In0.625Ga0.375As0.875P0.125/Ga0.5In0.5As heterojunction, pseudomorphic on In0.5625Al0.4375As(110) by HSE06 + spin-orbit coupling -> barrier height for electrons going from In0.625Ga0.375As0.875P0.125 to Ga0.5In0.5As -0.007 eV, barrier height for holes going from In0.625Ga0.375As0.875P0.125 to Ga0.5In0.5As -0.037 eV, computed energy gap of In0.625Ga0.375As0.875P0.125 0.647 eV, computed energy gap of Ga0.5In0.5As 0.602 eV
CdTe0.125S0.875/Mg0.8125Zn0.1875Se heterojunction, pseudomorphic on InP(001) by HSE06 + spin-orbit coupling -> barrier height for electrons going from CdTe0.125S0.875 to Mg0.8125Zn0.1875Se 1.067 eV, barrier height for holes going from CdTe0.125S0.875 to Mg0.8125Zn0.1875Se 0.527 eV, computed energy gap of CdTe0.125S0.875 1.626 eV, computed energy gap of Mg0.8125Zn0.1875Se 3.220 eV
PbHfO3/LaLu0.75Sc0.25O3 heterojunction, pseudomorphic on La0.5Y0.5In0.75Lu0.25O3(001) by a dielectric-dependent hybrid + spin-orbit coupling (remark: this method failed a lab check: barrier for electrons) -> barrier height for electrons going from PbHfO3 to LaLu0.75Sc0.25O3 2.376 eV
InSb/Hg0.375Mg0.625S0.0625Te0.9375 heterojunction, pseudomorphic on InSb(110) by HSE06 + spin-orbit coupling (remark: this method failed a lab check: barrier for electrons) -> barrier height for electrons going from InSb to Hg0.375Mg0.625S0.0625Te0.9375 0.347 eV
AlSb0.25As0.75/AlAs heterojunction, pseudomorphic on GaAs(001) by HSE06 + spin-orbit coupling -> barrier height for electrons going from AlSb0.25As0.75 to AlAs 0.053 eV, barrier height for holes going from AlSb0.25As0.75 to AlAs 0.512 eV, computed energy gap of AlSb0.25As0.75 1.406 eV, computed energy gap of AlAs 1.971 eV
Ge0.1875Si0.8125/Si heterojunction, pseudomorphic on Si0.875Ge0.125(001) by HSE06 + spin-orbit coupling -> barrier height for electrons going from Ge0.1875Si0.8125 to Si -0.134 eV, barrier height for holes going from Ge0.1875Si0.8125 to Si 0.140 eV, computed energy gap of Ge0.1875Si0.8125 1.041 eV, computed energy gap of Si 1.047 eV
Al0.875In0.125P/Ga0.3125Al0.6875P heterojunction, pseudomorphic on Ga0.3125Al0.6875P(001) by HSE06 + spin-orbit coupling -> barrier height for electrons going from Al0.875In0.125P to Ga0.3125Al0.6875P 0.154 eV, barrier height for holes going from Al0.875In0.125P to Ga0.3125Al0.6875P -0.044 eV, computed energy gap of Al0.875In0.125P 2.127 eV, computed energy gap of Ga0.3125Al0.6875P 2.237 eV
Ba0.5Pb0.5TiO3/BaTiO3 on Ca0.5Pb0.5HfO3(001) by a dielectric-dependent hybrid + spin-orbit coupling (remark: this method failed a lab check: barrier for electrons) -> barrier height for electrons going from Ba0.5Pb0.5TiO3 to BaTiO3 -0.013 eV
In0.4375Al0.5625As0.8125P0.1875/InP heterojunction, pseudomorphic on InP(001) by HSE06 + spin-orbit coupling -> barrier height for electrons going from In0.4375Al0.5625As0.8125P0.1875 to InP -0.374 eV, barrier height for holes going from In0.4375Al0.5625As0.8125P0.1875 to InP 0.130 eV, computed energy gap of In0.4375Al0.5625As0.8125P0.1875 1.629 eV, computed energy gap of InP 1.384 eV
Ga0.9375Al0.0625Sb/Ga0.625Al0.375Sb heterojunction, pseudomorphic on Ga0.9375Al0.0625Sb(001) by HSE06 + spin-orbit coupling -> barrier height for electrons going from Ga0.9375Al0.0625Sb to Ga0.625Al0.375Sb 0.291 eV, barrier height for holes going from Ga0.9375Al0.0625Sb to Ga0.625Al0.375Sb 0.133 eV, computed energy gap of Ga0.9375Al0.0625Sb 0.637 eV, computed energy gap of Ga0.625Al0.375Sb 1.061 eV
In0.375Al0.4375Ga0.1875As/InP on InP(001) by HSE06 + spin-orbit coupling -> barrier height for electrons going from In0.375Al0.4375Ga0.1875As to InP -0.151 eV, barrier height for holes going from In0.375Al0.4375Ga0.1875As to InP 0.260 eV, computed energy gap of In0.375Al0.4375Ga0.1875As 1.276 eV, computed energy gap of InP 1.384 eV
BaSn0.5Hf0.5O3/Pb0.5Ca0.5HfO3 heterojunction, pseudomorphic on BaSn0.5Hf0.5O3(001) by a dielectric-dependent hybrid + spin-orbit coupling (remark: this method failed a lab check: barrier for electrons) -> barrier height for electrons going from BaSn0.5Hf0.5O3 to Pb0.5Ca0.5HfO3 -0.716 eV